We ran PBEsol ΔSCF on r2SCAN+rVV10 geometries on a surface W atom (bonded to 10 W, and to Cl and Ta of the adsorbate; 0.1 Å above the adsorbate-free surface's top heavy atom; one of 3 alike) beside reacted TaCl5 (split into Cl4Ta (on W) and Cl (on W)) on clean (110) surface of tungsten (coverage 0.88 × 10¹⁴ cm⁻²) (remark: its lab check passed, but had no case like this; other products may be lower) and found that its core-level W 4f7/2 binding energy (from the Fermi level, calibrated to one measured line) is 31.38 eV and its core-level W 4f7/2 binding-energy shift (relative to the substrate's own line) is -0.01 eV.